DFT results

We ran LAK on InAl$_2$Sb$_3$ in P3m1 and found that its hole mass (harmonic mean over directions) is 0.149 m_e.
When ordered Ga$_{0.5}$Al$_{0.5}$N in Pmc2$_1$ is calculated with DFT (PBEsol), the hole mass (harmonic mean over directions) is 0.604 m_e.
We ran rev-vdW-DF2 on Cs2Sb2Al2O7 in P-3m1 (remark: doubtful) and found that its hole mass (harmonic mean over directions) is 5.736 m_e.
When alpha-quartz BeF$_2$ is calculated with DFT (PBE) (remark: doubtful), the hole mass (harmonic mean over directions) is 7.313 m_e.